First-principles data

NH2 adsorbed on amorphous HfO2 with 6.7 F per nm² (coverage 0.84 per nm², intact) was studied in r2SCAN+rVV10 (remark: one small patch, and a learned potential made the glass; the surface is metastable, as it has a lower form; a bond of the surface opens), where its shortest N-Hf bond length between adsorbate and surface equals 2.31 angstrom and its largest change in d(N–H) from the free to the adsorbed molecule equals -0.006 angstrom. One CH4 molecule in p-OSG (SiCOH) with 2 CH3 per 3 Si (cell composition Si₂₇C₁₈O₄₅H₅₄) (at one cell's bottleneck, centred 2.39 Å from the nearest atom of the undisturbed glass, closest contact H to O 2.29 Å) was studied in r2SCAN+rVV10 (remark: the glass is a bond-switching model; a lower path may be missing; the top is approximate, as no saddle converged), where its length of the diffusive jump over the energy barrier equals 3.7 angstrom, its largest shift in position of a glass atom from before to after the hop equals 0.3 angstrom, its saddle-point energy of that single hop relative to its higher-energy endpoint (lower-precision settings) equals 0.07 eV and its single-jump E_a from the more stable side (coarser settings) equals 0.08 eV. The C(Si)–As(Si) complex in c-silicon (net spin 0 μB at charge +1 and 1 μB at charge 0) was studied in DD-r2SCAN (remark: the pair isn't bound at some charges; from an extrapolated curve; such barriers missed their lab check, and real ones can be far lower), where its E_b,n (classical, CC diagram, q = +1 before capture) equals 0.02 eV, its Marcus barrier for electron capture in charge state +1 equals 0.00 eV and its Marcus barrier for valence-band hole capture by the 0 charge state equals 0.00 eV. Within r2SCAN+rVV10, tetragonal (P42/nmc) HfO₂ doped with 12.5 at.% Ti (cation basis) (clamped to the polar phase's (111) plane at -2% biaxial strain, in its own lowest orientation, one quasi-random Hf28Ti4O64 cell) (remark: not checked against measurements; the tetragonal cell is distorted, and is tetragonal only on average; the atoms moved further after the cell was relaxed, which leaves some stress) is found to have a shortest axis of the pseudocubic unit cell of 5.015 angstrom, a middle pseudocubic lattice parameter of 5.023 angstrom and a longest pseudocubic lattice parameter of 5.209 angstrom.